G0W0 from r2SCAN gives hexagonal SrNi<sub>3</sub>S<sub>3</sub> [P6<sub>3</sub>/m] an inelastic lifetime τ of 2 eV electrons in the G0W0 approximation of 2.57 fs, a G₀W₀ IMFP for 2 eV electrons of 1.0 nm, a G₀W₀ IMFP for 5 eV electrons of 1.0 nm, a G0W0 hole lifetime at 2 eV of 1.6 fs and a G0W0 hole inelastic mean free path at 2 eV of 0.1 nm.

r2SCAN+rVV10 gives orthorhombic Ba<sub>3</sub>CeTe<sub>7</sub> [Imm2] a modulus of elasticity in shear of 15 GPa and an E of 38 GPa.

DFT-r2SCAN gives rhombohedral KBe<sub>2</sub>(BO<sub>3</sub>)F<sub>2</sub> (potassium fluoroboratoberyllate) [R-3c] a modulus of elasticity in shear of 41 GPa and an E of 98 GPa.

r2SCANh gives Ba2SrMoO6 [P21/c] an E<sub>form</sub> of -2.85 eV/atom.